According to r2SCAN meta-GGA, 3C-SiC (F-43m) with V on 3.12% of the C sites (1.5×10²¹ cm⁻³) (periodic array of neutral dopants, at the undoped r2SCAN lattice, site symmetry 3m, no spin-orbit coupling) (remark: not checked against measurements; its carriers are neither clearly free nor bound; the valence band edge is ill-defined) has a calculated average energy of the second-lowest in-gap majority-spin V d state, referenced to the valence band maximum of 1.36 eV, a calculated bottom of the second-lowest majority-spin V d level in the gap (above the valence band edge) of 1.00 eV, a calculated top of the second-lowest majority-spin V d level in the gap (above the valence band edge) of 1.54 eV, a filling of the second majority-spin V d level in the gap, counted from the bottom of 100 % and a share on V of the second-lowest majority-spin V d level in the gap of 62 %.